Task: estimate the HSE06-D3(BJ)//r2SCAN+rVV10 with a CCSD(T) cluster correction result for the reaction N-H* + GeH4 → N-GeH3* + H2 (first ligand exchange) on β-Si3N4(0001) with 6.0 NH2 and 6.0 NH per nm² (1.50 nm² cell) (remark: r2SCAN+rVV10 missed its lab check on barriers).
Answer: intrinsic activation energy (adsorbed state to transition state) 2.07 eV, saddle-point energy relative to the reactant asymptote 1.80 eV, reverse activation barrier Ea,r with respect to the adsorbed products 1.97 eV and overall kinetic barrier (largest E_later − E_earlier over all pairs of states, counting desorption) 2.07 eV

Task: estimate the RPBE//r2SCAN+rVV10 result for the etch step (*O)TiF3 + H2O(g) → *OH + TiF3(OH)(g) (H2O breaking the last Ti-O back bond; once the site has reacted with 2 HF; Ti in place of the reacting Si atom; the site also has a dative bond to *OH) on (101) surface of α-cristobalite SiO2 with a single-silanol density of 4.9 nm⁻² (cell area 1.63 nm²) (remark: r2SCAN+rVV10 missed its lab check on barriers; a higher saddle may lie on the way; the saddle covers only a later part of the step).
Answer: barrier height ΔE‡ above the adsorbed pre-reaction complex 1.19 eV, saddle-point energy relative to the separated-reactant asymptote 0.93 eV and overall barrier height (greatest energy of any state above any preceding one, desorption steps included) 1.19 eV

Task: estimate the HSE06-D3(BJ)//r2SCAN+rVV10 result for the reaction O-H* + ZrCp(NMe2)3 → O-Zr(C5H5)(NMe2)2* + HNMe2 (first ligand exchange) on hydroxylated monoclinic ZrO2(-111) with 2.3 terminal OH, 2.3 bridging OH and 2.3 H2O per nm² (1.33 nm² supercell) (remark: r2SCAN+rVV10 missed its lab check on barriers; a lower path may exist).
Answer: ΔE‡ (from the adsorbed state) 0.20 eV, ΔETS with reactants at infinite separation as reference -1.05 eV and Eb,rev referenced to the adsorbed products 0.41 eV

Q: What does HSE06-D3(BJ)//r2SCAN+rVV10 give for the reaction Si3H8(g) → Si2H5* + SiH3* (dissociative adsorption) at two top atoms that face each other across a trough (bare Si and bare Si) on otherwise H-passivated Si(110) surface (1.25 nm² supercell) (remark: r2SCAN+rVV10 missed its lab check on barriers)?
A: The ΔE‡ (from the adsorbed state) is 0.51 eV, the ΔETS with reactants at infinite separation as reference is -0.11 eV, the reverse activation energy is 2.71 eV and the energetic span δE, max(Ej − Ei) with state j after state i is 0.51 eV.

Task: estimate the rev-vdW-DF2//r2SCAN+rVV10 result for the etch step *InF + *O + HF(g) + HF(g) → *InF-F + *O-H + HF(g) (HF splitting its H-F bond over InF and O, with a second HF as the proton's relay) on fluorinated bixbyite In2O3(111), with 3.4 bridging F per nm² (at a site with one In that starts bonded to O at 2.15, O at 2.16, O at 2.20, O at 2.25, O at 2.27 and F at 2.28 Å, 1.78 nm² cell) (remark: not checked against measurements; a barrierless path may exist; a higher saddle may lie on the way; a lower path may exist; no saddle was found).
Answer: reaction barrier relative to the initial structure of the pathway 0.80 eV

Task: estimate the r2SCAN+rVV10 result for the etch step (*C)SiF3 + HF(g) + H2O(g) → *CH + H2O(g) + SiF4(g) (HF breaking the last Si-C back bond, with H2O as the proton's relay; once the site has reacted with 2 HF) on 4H-SiC(0001):H (1 H per top Si) (cell area 0.98 nm²) (remark: this method missed its lab check on barriers; a barrierless path may exist; a higher saddle may lie on the way; a lower path may exist; on the hexagonally stacked one of this polytype's two terraces; the saddle covers only a later part of the step).
Answer: barrier height ΔE‡ above the adsorbed pre-reaction complex 1.26 eV and saddle-point energy relative to the separated-reactant asymptote 0.51 eV

Task: estimate the rev-vdW-DF2//r2SCAN+rVV10 result for the etch step (*Br)(*O)(*OH)2AlBr2 → the surface without it + AlBr3(g) (AlBr3 leaving; once the site has reacted with 3 HBr) on adsorbate-free amorphous Al2O3 (at the Al that starts bonded to O at 1.86, O at 1.92, O at 1.96, Br at 2.42, Br at 2.60 and Br at 2.65 Å, whose 1.92 Å bond breaks, whose 1.86 Å bond breaks, whose 1.96 Å bond breaks, 1.11 nm² cell) (remark: not checked against measurements; one patch of a glass that a learned potential made; the products lie above the transition state; the saddle covers only part of the step; the saddle may be that of another motion).
Answer: E_act 1.00 eV and overall barrier height (greatest energy of any state above any preceding one, desorption steps included) 2.49 eV

Q: What does r2SCAN+rVV10 give for the reaction PH2* + H* → PH* + H2(g) (elimination from an adsorbed fragment; the group's H leaves with the other site's H) at neighbouring atoms of two dimers in one row (Ge-PH2 and Ge-H) on Ge(001)-(2×1) with all other surface sites capped by H (2.56 nm² supercell) (remark: not checked against measurements; a spin crossing wasn't calculated)?
A: The ΔE‡ is 2.05 eV.